Relaxed structures from a DFT study of the etch step *Ga + *NH2 + HF(g) → *Ga-F + NH3(g) (HF turning NH2 into NH3; once the site has reacted with 2 HF) on bare GaN(10-10)

They can include metastable forms, forms that only their symmetry keeps from distorting, and reference structures, such as a clean host or a free molecule. Many lattices were held, and may come from another functional. Learned potentials proposed many of the starting structures, and made any amorphous part.

A slab (3 F, 48 Ga and 47 N atoms), relaxed in r2SCAN+rVV10 with the first 48 atoms held:
98
Lattice="10.8451 0 0 -4.9375 9.0948 0 0 0 25" pbc="T T F"
N 8.517 0.959 6
N 0.464 2.475 6
N 3.256 3.991 6
N 6.048 5.507 6
N -2.005 7.022 6
N 0.787 8.538 6
Ga 1.319 0.9 6.248
Ga 4.111 2.416 6.248
Ga 6.903 3.932 6.249
Ga -1.15 5.448 6.248
Ga 1.642 6.963 6.248
Ga 4.434 8.479 6.248
Ga 6.825 0.746 6.797
Ga -1.228 2.262 6.797
Ga 1.564 3.777 6.797
Ga 4.356 5.293 6.797
Ga -3.697 6.809 6.797
Ga -0.904 8.325 6.797
N 3.105 0.939 6.881
N 5.897 2.455 6.882
N -2.155 3.97 6.882
N 0.637 5.486 6.881
N 3.429 7.002 6.881
N -4.624 8.518 6.881
N 7.118 0.207 8.729
N -0.935 1.723 8.729
N 1.857 3.238 8.729
N 4.649 4.754 8.729
N -3.404 6.27 8.729
N -0.612 7.786 8.729
Ga -0.011 0.02 8.779
Ga 2.781 1.536 8.779
Ga 5.574 3.052 8.779
Ga -2.48 4.567 8.779
Ga 0.313 6.083 8.779
Ga 3.105 7.599 8.779
N 1.699 0.199 9.649
Ga 8.215 1.515 9.622
N 4.491 1.715 9.649
Ga 0.163 3.03 9.622
N 7.283 3.232 9.65
Ga 2.955 4.546 9.622
N -0.77 4.747 9.649
Ga 5.747 6.062 9.622
N 2.023 6.262 9.649
Ga -2.306 7.577 9.622
N 4.815 7.778 9.649
Ga 0.486 9.093 9.622
Ga 1.391 0.767 11.487
N 8.519 0.955 11.489
Ga 4.201 2.289 11.496
N 0.465 2.479 11.483
Ga 6.966 3.792 11.515
N 3.263 3.996 11.486
Ga -1.082 5.312 11.507
N 6.054 5.515 11.487
Ga 1.728 6.831 11.508
N -2.018 7.022 11.483
Ga 4.501 8.324 11.496
N 0.779 8.54 11.484
Ga -1.253 2.31 12.345
Ga 1.548 3.826 12.341
Ga 6.8 0.779 12.367
N 3.083 0.957 12.392
N 5.874 2.479 12.42
N 8.667 4.003 12.4
Ga 4.364 5.33 12.404
N 0.623 5.517 12.387
Ga 7.141 6.818 12.426
N 3.419 7.029 12.407
Ga -0.931 8.33 12.372
N -4.621 8.543 12.381
Ga 2.916 1.618 14.197
N -0.888 1.689 14.248
N -0.608 7.771 14.237
Ga 5.75 9.009 14.186
N 7.13 0.158 14.254
N 1.859 3.203 14.264
Ga 8.339 4.539 14.335
N 4.668 4.741 14.253
Ga 0.359 6.06 14.304
N 7.424 6.276 14.288
Ga 5.587 3.046 14.383
Ga 3.148 7.548 14.354
Ga 5.352 0.117 14.914
F 1.723 0.167 14.908
Ga 8.152 1.621 14.891
Ga 0.064 3.203 14.89
Ga 2.908 4.689 14.916
N 7.304 3.188 15.108
N -0.789 4.784 15.098
N 2.026 6.254 15.136
N 4.48 1.696 15.168
Ga 5.692 6.131 15.247
Ga -2.194 7.36 15.203
N 4.825 7.791 15.168
F 5.928 5.422 16.852
F -2.043 7.68 16.912
